ZnGaInO₄ in P2/m, monoclinic, oxygen-site nitrogen, Ga and Zn ordered in rows, charge +1, spin 1, on the O site with 2 Ga and 2 Zn at a mean 1.99 Å, about Cs symmetry, nucleus: Zn with 3 O at 1.95 to 1.97 Å and 1 N at 2.04 Å, 2.04 Å from the atom with the most spin, mean of 2 alike
functional: PBEsol on HSE06 geometries
remark: this charge is never the stable one
zinc-67 nuclear quadrupole coupling constant (NQCC): 17.5 MHz
atomic spin population (Voronoi partitioning): 0.065 electrons

zincite (ZnO), zinc vacancy defect, charge +1, spin 3/2, about C3v symmetry, nucleus: Zn with 4 O at 1.94 to 2.01 Å, 2.01 Å from the atom with the most spin, mean of 3 alike
functional: DD-PBE0 on HSE06 geometries
zinc-67 nuclear quadrupole coupling constant (NQCC): 17.5 MHz
atomic spin population (Voronoi partitioning): 0.009 electrons